Calculated properties

Formula	System	Functional	Remark	k∥ (Cartesian, interatomic, along the bond) [eV/Å²]
hydroxylated β-Ga2O3(010), with 5.8 terminal OH and 5.8 bridging OH per nm²	band of the O-H stretch of hydrogen-bonded OH bonded to two Ga (the 2nd highest in wavenumber of 4 such; 2 modes per cell), 1.4 nm² cell	r²SCAN+rVV10	noisy force constants	37.7
a-SiO2 (4.1 OH/nm²)	band of the O-H stretch of hydrogen-bonded OH bonded to Si (the 2nd highest in wavenumber of 3 such; one mode per cell) at the reacting site after the step O-H* + SiMe3(NMe2) → O-SiMe2(NMe2)* + CH4, simulation cell of 1.5 nm²	r²SCAN+rVV10	one small patch, and a learned potential made the glass; noisy force constants; the product may have lower forms	39.3
AlN(10-10), with one NH2 on each top Al and one H on each top N	band of the Hf-Cl stretch of Cl bonded to Hf (one mode per cell) at the reacting site after the step N-H* + HfCl4 → N-HfCl3* + HCl, 0.9 nm² cell	r²SCAN+rVV10	noisy force constants; the product may have lower forms	12.4
fluorinated bixbyite In2O3(111), with 10.1 F per nm²	band of the In-F stretch of F bonded to two In (4 modes per cell), simulation cell of 1.8 nm²	r²SCAN+rVV10	one of several forms of this termination; noisy force constants	8.5